When Cd5AgIn2 (I4/mmm) is calculated with SevenNet-0 (machine-learned potential) (remark: doubtful: the cell and its end members may not have kept one structure), the energy relative to the composition-weighted average of Ag3In and Cd3In in their Pm-3m forms is 4.074 meV atom⁻¹.
We ran vdW-DF-C09 on Ag5CdIn2 (I4/mmm) (remark: doubtful: it includes the strain energy of another functional's geometry) and found that its energy relative to the composition-weighted average of Ag3In and Cd3In in their Pm-3m forms is -8.283 meV atom⁻¹.